Calculated properties

| formula | space group | case | theory | remark | Arrhenius formation energy at 300 °C at exact stoichiometry [eV] | apparent defect formation energy at 300 °C, 0.2 at.% excess Al [eV] | apparent defect formation energy at 300 °C, 0.2 at.% excess Mo [eV] |
|---|---|---|---|---|---|---|---|
| Al5Mo | R-3c | Mo monovacancy | r²SCAN + dilute-defect thermodynamics | this method missed its lab check on diffusion in compounds | 1.24 | 0.47 | 3.23 |